[r²SCAN] Ge2SnS2Te in I4/mmm: mass density = 5.076 g cm⁻³, mean nearest-neighbour distance = 2.611 Å, length of lattice vector a = 4.153 Å, c-axis lattice parameter = 17.29 Å, average distance from the Ge site to its 6 nearest neighbors = 2.894 Å